DFT results

SrMnPtO6 (P312); DFT-r2SCAN; Mn 3d electron count per atom (filled states) 4.8; centroid of the occupied Mn 3d PDOS (E_VBM = 0) -3.49 eV; Pt 5d electron count per atom (filled states) 7.1; centroid of the occupied Pt 5d PDOS (E_VBM = 0) -5.00 eV; O 2p electron count per atom (filled states) 4.9; centroid of the occupied O 2p PDOS (E_VBM = 0) -3.06 eV
CrPt9Sn2 (P4/mmm); DFT-r2SCAN; Cr 3d electron count per atom (filled states) 4.9; E_F-referenced center of mass of the occupied Cr 3d partial DOS -1.96 eV; Pt 5d electron count per atom (filled states) 9.0; E_F-referenced center of mass of the occupied Pt 5d partial DOS -3.48 eV; Sn 5s electron count per atom (filled states) 1.4; E_F-referenced center of mass of the occupied Sn 5s partial DOS -8.29 eV
Sc3NiIr2 (P-3m1); DFT-r2SCAN; Sc 3d electron count per atom (filled states) 1.9; E_F-referenced center of mass of the occupied Sc 3d partial DOS -2.72 eV; Ni 3d electron count per atom (filled states) 8.9; E_F-referenced center of mass of the occupied Ni 3d partial DOS -2.03 eV; Ir 5d electron count per atom (filled states) 8.1; E_F-referenced center of mass of the occupied Ir 5d partial DOS -3.07 eV
Y2PtTe (R-3m); r2SCAN+rVV10; Y 4d electron count per atom (filled states) 2.0; E_F-referenced center of mass of the occupied Y 4d partial DOS -2.90 eV; Pt 5d electron count per atom (filled states) 9.0; E_F-referenced center of mass of the occupied Pt 5d partial DOS -3.71 eV; Te 5s electron count per atom (filled states) 1.7; E_F-referenced center of mass of the occupied Te 5s partial DOS -11.90 eV